First-principles data

Q: What does transition-state theory on r2SCAN+rVV10 give for the reaction Ir(acac)3 → C15H20IrO6* + H* (by C-H scission; Ir(acac)3 = tris(acetylacetonato)iridium) on bare Ru(0001) (1.57 nm² cell, gas at 10 Pa) (remark: this method missed its lab check on sticking probabilities)?
A: The base-10 logarithm of the reverse rate coefficient in s⁻¹ at 250 °C is 4.9 and the log10 of the probability of reaction per gas-surface collision at 250 °C is 0.0.